## OH-terminated α-cristobalite SiO2(101) with 4.9 single Si-OH groups per nm², band of the umbrella of CH3 bonded to In (2 modes per cell) at the reacting site after the step O-SiMe3* + InMe3 → O-InMe2* + SiMe4 (earlier: SiMe3(NMe2) binds at O-H and loses NMe2 as HNMe2), 1.6 nm² cell
r2SCAN+rVV10 results
remark: such values missed their lab check in r2SCAN+rVV10; the product may have lower forms
harmonic wavenumber (intensity-weighted mean): 1191 cm-1
harmonic wavenumber with D in place of H: 915 cm-1